## Mn<sub>3</sub>Si<sub>4</sub>Tc (R3, no. 146)
r²SCAN results
density: 6.20 g/cm³
energy above competing phases: 44 meV/atom
cohesive energy: 4.71 eV/atom
states at Fermi level: 0.37 per eV per atom

## CuHg3GaTe5 (C2221), (101) surface
r2SCAN+rVV10 results
surface energy: 0.3 J/m2

## Fe<sub>3</sub>O<sub>6</sub>Sc (Ia-3, no. 206)
r²SCAN results
largest atomic moment: 3.82 μB
magnetisation: 0.00 T
lead of parallel spins over the best other order: -169 meV per magnetic atom

## MnO<sub>12</sub>V<sub>5</sub> (C2/m, no. 12)
r2SCAN+U results
largest atomic moment: 3.76 μB
magnetisation: 0.45 T
lead of parallel spins over the best other order: 6 meV per magnetic atom

## Co<sub>4</sub>Ga<sub>2</sub>Mn<sub>7</sub>VZn<sub>2</sub> (P-42m, no. 111)
r²SCAN results
magnetic moment: 0.3 μB/atom

## CO<sub>2</sub> (R-3m, no. 166)
rev-vdW-DF2 results
density: 1.63 g/cm³
energy above competing phases: 12 meV/atom
observed: CO2 (cubic, Pa-3): density 1.56 g/cm³ (194 K)

## AgCsRbTaTe<sub>4</sub> (P-1, no. 2)
r2SCAN+rVV10 results
bulk modulus: 17 GPa

## CdHgMg<sub>2</sub>S<sub>4</sub> (P-42m, no. 111)
r²SCAN results
volume: 24 Å³/atom

## Bi<sub>2</sub>Zn (P4<sub>1</sub>2<sub>1</sub>2, no. 92)
HSE results
volume: 35 Å³/atom

## BiC<sub>4</sub>F<sub>3</sub>KO<sub>12</sub>Rb<sub>3</sub>SSr<sub>3</sub> (Pmm2, no. 25)
HSE06 with spin-orbit coupling results
band gap with spin-orbit coupling in HSE06: 0.71 eV
spin splitting at the valence edge in HSE06: 316 meV
linear coefficient of the valence edge's spin splitting in HSE06: 4.04 eV Å
share of Rashba's pattern in the valence edge's spins in HSE06: 63 %
share of the valence edge's spins on one axis in HSE06: 98 %
overall share of the valence edge's spins on one axis in HSE06: 98 %

## As<sub>2</sub>Ge<sub>4</sub>Ni(011) (Pnma, no. 62), spin polarisation off
r²SCAN results
work function: 4.7 eV

## ReSiTi<sub>2</sub>(100) (Ama2, no. 40)
GGA-PBEsol results
surface energy: 2.4 J/m2

## Cs<sub>2</sub>N<sub>4</sub>ReSm (Pc, no. 7)
r²SCAN results
density: 5.94 g/cm³
energy above competing phases: 20 meV/atom

## CsNbO<sub>3</sub> (R-3, no. 148)
HSE results
computed band gap: 5.3 eV

## Be<sub>2</sub>PoTe (I-42d, no. 122)
r2SCAN+rVV10 results
volume: 24 Å³/atom

## KSiB3 (R-3m)
r2SCAN+rVV10 results
computed band gap: 2.6 eV